First-principles data

Hf4CuSi3 [Pmm2, no. 25]
functional: DFT (r2SCAN)
plasma energy in r2SCAN: 3.72 eV
resistivity at 300 K of a square wire 8 nm wide in r2SCAN: 32.7 μΩ cm
phonon-limited resistivity at 77 K by Ziman's formula in r2SCAN: 4.87 μΩ cm
Drude lifetime of the electrons at 300 K in r2SCAN: 11.6 fs
rise of the phonon-limited resistivity with temperature at 300 K in r2SCAN: 0.369 % per K
ratio of the highest to the lowest resistivity by direction: 2.85

KIn4 [I4/mmm, no. 139], wavelength: 633, thickness: 10
functional: r²SCAN+rVV10, from the optical spectrum
plasma energy of the free electrons: 4.72 eV

ordered GaSe0.75S0.25 [P6_3mc, no. 186]
functional: DFT (r2SCAN)
electronic permittivity by r2SCAN: 6.54

Ca2LaSbO6 [P2_1/c, no. 14]
functional: DFT (r2SCAN)
density: 5.18 g/cm³
energy above competing phases: 64 meV/atom
cohesive energy: 5.62 eV/atom

τ-Co21Al2B6
functional: r²SCAN+DMFT at 600 K with a fixed double counting, paramagnetic, with an assumed rate for phonons
resistivity at 600 K by DMFT: 71 μΩ cm

NiAs-type titanium arsenide [P6_3/mmc, no. 194]
functional: r²SCAN+rVV10
density: 5.84 g/cm³
energy above competing phases: 11 meV/atom
cohesive energy: 5.06 eV/atom
states at Fermi level: 0.79 per eV per atom

Ga4SnSb2Te [I-42m]
functional: Boltzmann equation in r²SCAN
share of the lattice thermal conductivity that is tunnelling between modes at 300 K by the Boltzmann equation in r2SCAN: 0.89 %
ratio of the best direction's lattice thermal conductivity to the worst's at 300 K by the Boltzmann equation in r2SCAN: 1.13
lattice thermal conductivity in its worst direction at 300 K by the Boltzmann equation in r2SCAN: 12.49 W/(m K)
mean width of the phonons, as a share of their frequency, at 300 K by the Boltzmann equation in r2SCAN: 0.71 %
mean lattice thermal conductivity at 300 K by the Boltzmann equation in r2SCAN: 13.53 W/(m K)

K3BaNb4O12 [Im-3m, no. 229]
functional: G0W0 from r²SCAN
lifetime of electrons at 2 eV by G0W0: 1.55 fs
inelastic mean free path of electrons at 2 eV by G0W0: 0.7 nm
inelastic mean free path of electrons at 5 eV by G0W0: 1.6 nm